At the PET-OMat-S (machine-learned potential) level, an As dopant on a P site (As_{P}) (next to 3 Ru and 6 Zr) in zirconium ruthenium phosphide (No. 157) (site fraction 1/9) shows a substitution energy of 0.9 eV.

According to SCAN+rVV10, Ta substituting for Ti in Ti2Rh6B (Fm-3m) (1 in 8) (remark: doubtful: it includes the strain energy of another functional's geometry) has a substitution energy of 0.5 eV.

According to PET-OMat-S (machine-learned potential), a Ge dopant on a Si site (Ge_{Si}) in NbNi9Si2 (No. 123) (site fraction 1/8) has a substitution energy of 0.6 eV.

According to MS-PBEl, a Cu dopant on a Mg site (Cu_{Mg}) (11-fold site) in β′-Mg9Si5 (site fraction 1/18) (remark: doubtful: it includes the strain energy of another functional's geometry) has a substitution energy of 1.1 eV.